Crystal; System; Functional; Remark; Core-electron binding energy shift ΔCEBE of O 1s from the O mean in the defect-free film [eV]
amorphous InGaZnO4 with a low mass density of 4.75 g cm⁻³; "O atom (of a hydroxyl; neighbours Ga at 1.96 Å (which has 4 O), In at 2.20 Å (6 O), In at 2.49 Å (6 O); H at 0.982 Å; 0.98 Å from the defect) at interstitial H (charge +1; as a hydroxyl; nearest metals Zn at 2.4 Å, Ga at 2.5 Å, Ga at 2.6 Å, In at 2.8 Å and In at 3.0 Å)"; r2SCAN ΔSCF; "a learned potential made the glass; includes a lasting rearrangement of the glass; without the cell's charged background, about 0.2 eV higher per unit of positive charge"; 1.77